BaPtSn2 (Cmcm) | r2SCAN | Ba 5p electron count per atom (filled states): 6.0 | Ba 5p-band center vs. E$_F$ (occupied states): -14.10 eV | Pt 5d electron count per atom (filled states): 9.1 | Pt 5d-band center vs. E$_F$ (occupied states): -3.49 eV | Sn 5s electron count per atom (filled states): 1.6 | Sn 5s-band center vs. E$_F$ (occupied states): -7.29 eV
skutterudite LaOs$_4$P$_{12}$ | r2SCAN | free-carrier plasma energy without interband screening: 1.69 eV | ħω of the lowest plasmon: 18.36 eV | solar absorptivity of the opaque material: 61 % | visible light transmission (VLT) through a 10 nm film: 30 % | mean ε2 over 800–2500 nm (interband only, no Drude term): 6.7
Cu$_2$AuSi (#25) | r2SCAN | free-carrier plasma energy without interband screening: 7.30 eV | minimum principal-axis bare plasma energy ħω_p,min: 7.07 eV | ħω of the lowest plasmon: 14.83 eV | localised surface plasmon Q factor (−ε$_1$/ε$_2$) for 633 nm light: 1.1 | solar absorptivity of the opaque material: 29 % | visible light transmission (VLT) through a 10 nm film: 32 %
Zr2S3 (C2/m) | r2SCAN | color coordinate L*: 60 | a* value: 16 | b* (CIELAB color): 15 | C* value in CIELAB color space: 23